Calculations on Li2PbGeS4 in I-42m with r2SCAN yield a formation energy of -1.0 eV per atom.
Calculations on Ca3Sn2O7 in Cmc21 with r2SCANh yield a formation energy of -2.6 eV per atom.